{"compound": "NbOI2", "space_group": "C2", "system": "sheet, 1 layer", "method": "PBE+D3(BJ)", "E_vac − E_VBM [eV]": 5.24}
{"compound": "YSc2N3", "space_group": "Immm", "system": "(010) surface, 7.0 Å thin film", "method": "revPBE", "E_vac − E_VBM [eV]": 2.90}
{"compound": "InAlAs2", "space_group": "P3m1", "system": "(11-20) surface, 4.1 Å thin film", "method": "PBEsol", "E_vac − E_VBM [eV]": 5.55}
{"compound": "Rb2PdC2", "space_group": "P-3m1", "system": "(11-20) surface, 10.9 Å thin film", "method": "r²SCAN", "E_vac − E_VBM [eV]": 2.28}
{"compound": "rh-In2O3", "system": "(0001) surface, 12.1 Å thin film", "method": "PBEsol", "E_vac − E_VBM [eV]": 6.40, "lab value": "In2O3 (Ia-3): ionisation energy = 8.15 eV"}
{"compound": "NbVO5", "space_group": "Cm", "system": "(010) surface, 9.3 Å thin film", "method": "SCAN", "E_vac − E_VBM [eV]": 7.11}
{"compound": "In4Se3S", "space_group": "C2/m", "system": "sheet, 1 layer", "method": "r²SCAN+D3(BJ)", "remark": "doubtful", "E_vac − E_VBM [eV]": 6.35}
{"compound": "BiSbSeTe2", "space_group": "R3m", "system": "2D slab, 3-layer-thick film", "method": "LDA", "remark": "doubtful", "E_vac − E_VBM [eV]": 5.07}
{"compound": "Sc3In2N5", "space_group": "C2/m", "system": "(100) surface, 9.3 Å film", "method": "rev-vdW-DF2", "E_vac − E_VBM [eV]": 3.97}
{"compound": "SnSiO4", "space_group": "C2221", "system": "(110) surface, 5.1 Å film", "method": "PBE", "E_vac − E_VBM [eV]": 8.48}
{"compound": "Hf2ZrSe6", "system": "2D slab", "method": "HSE06@PBE", "E_vac − E_VBM [eV]": 5.89}
{"compound": "HfSSe", "space_group": "C2/m", "system": "2D slab, 3-layer-thick film", "method": "PBEsol", "E_vac − E_VBM [eV]": 5.76}
{"compound": "1T-PtSe2", "space_group": "P-3m1", "system": "2D slab, 1-layer", "method": "PBE+D3(BJ)", "E_vac − E_VBM [eV]": 5.64}
{"compound": "Hf2S2TeSe", "system": "2D slab", "method": "r²SCAN", "E_vac − E_VBM [eV]": 5.49}
{"compound": "NbN", "space_group": "I41md", "system": "(110) surface, 5.1 Å film", "method": "r²SCAN", "E_vac − E_VBM [eV]": 2.96}
{"compound": "GaAlN2", "system": "(11-20) film, about 8 Å thick, with In for the outermost Al", "method": "HSE06@PBE", "E_vac − E_VBM [eV]": 6.29}